a bilayer of GaSe-type GaInS2 (S-In-Ga-S from the bottom) on GaSe midway between AbbA BccB and AbbA CaaC stacking, sites lettered from the bottom, anions in capitals, strained to a common lattice
functional: HSE06-D3(BJ) on r²SCAN+rVV10 geometries
remark: not checked against measurements; sensitive to the layer spacing, which this method didn't relax
relative stacking energy (AbbA BccB set to zero): 19.48 meV per unit cell

a bilayer of GaSe-type GaInTe2 (Te-Ga-In-Te from the bottom) in AbbA AbbA stacking, sites lettered from the bottom, anions in capitals
functional: rev-vdW-DF2
remark: not checked against measurements; sensitive to the choice of valence shells
relative stacking energy (AbbA BccB set to zero): 99.00 meV per unit cell
spacing of the atomic planes bounding the van der Waals gap: 4.164 angstrom